First-principles data

According to DFT (r2SCAN), Hf2MoP5Ta2 in P-6m2 has a formation energy from the elements of -0.99 eV per atom.
At the r2SCAN-L level, Au2CuIn2Pd in P-4m2 shows a formation energy from the elements of -0.13 eV per atom.
At the DFT (PBEsol) level, Ca2OSc6 in Fm-3m (remark: without LO-TO splitting) shows a highest Γ-point phonon frequency of 322 1/cm.
According to rVV10, L12 Pt3Ag in Pm-3m (-0.8% uniaxial strain along [001]) has a theoretical VBM–CBM gap of 0.00 eV.
According to DFT (PBEsol), Ge2O6Sn in P-31m has an electron effective mass m* of 0.19 m_0.
At the DFT (r2SCAN) level, BrCaNSr in R-3m shows a unit cell dimension a of 3.813 Å, a cell length c of 42.65 Å, a crystallographic density D_x of 4.112 g/cm^3 and an average nearest-neighbor distance of 2.690 Å.
At the DFT (r2SCAN) level, Al2TaZn in I4/mmm shows a formation energy from the elements of -0.22 eV per atom.
At the DFT (PBEsol) level, InGa2Al2P5 in Imm2 shows an orientationally averaged refractive index in the long-wavelength limit of 3.124.